First-principles data

Ruddlesden-Popper Ba₂PbO₄, +5.4% shear strain between [001] and [110]; PBEsol+D3(BJ); energy relative to the unstrained cell 6.529 meV/atom; shear stress 2.232 GPa
W₂CrO₉ (P3̄m1); PET-OMAD-S (machine-learned potential); shear modulus (Hill average) 103.8 GPa; Young's modulus (Hill average) 269.6 GPa; elastic constant C11 352.1 GPa; elastic constant C12 141.5 GPa; elastic constant C13 177.6 GPa; elastic constant C33 315.8 GPa